Computed values

r²SCAN gives a metal with a share of the trapped electrons at interstitial H (charge -1; with two electrons trapped on metals) in amorphous oxide with a metal composition of In:Ga:Zn = 5:1:6 (remark: such values missed their lab check; a learned potential made the glass; most sites may ionize in a larger cell; some sites aren't minima in HSE06; most sites include a lasting rearrangement of the glass; most sites are probably less stable than at charge +1) a site-averaged magnitude of the ⁶⁷Zn NMR quadrupolar coupling C_Q (12 such Zn sites) of 17.0 MHz, a minimum magnitude of the ⁶⁷Zn quadrupolar coupling constant C_Q over 12 sites where that atom is Zn of 10.1 MHz, an upper end of the range of ⁶⁷Zn C_Q magnitudes across 12 sites occupied by zinc of 23.0 MHz and a site-to-site variation in the absolute ⁶⁷Zn quadrupole coupling constant C_Q (1σ, 12 zinc sites) of 4.3 MHz. r²SCAN predicts that a metal with a share of the trapped electrons at interstitial H (charge -1; with two electrons trapped on metals) in amorphous oxide with a metal composition of In:Ga:Zn = 1:1:2 (remark: such values missed their lab check; a learned potential made the glass; some sites may ionize in a larger cell; most sites include a lasting rearrangement of the glass; most sites are probably less stable than at charge +1) has a site-averaged magnitude of the ⁶⁷Zn NMR quadrupolar coupling C_Q (11 such Zn sites) of 21.7 MHz, a minimum magnitude of the ⁶⁷Zn quadrupolar coupling constant C_Q over 11 sites where that atom is Zn of 11.3 MHz, an upper end of the range of ⁶⁷Zn C_Q magnitudes across 11 sites occupied by zinc of 30.5 MHz and a site-to-site variation in the absolute ⁶⁷Zn quadrupole coupling constant C_Q (1σ, 11 zinc sites) of 6.5 MHz.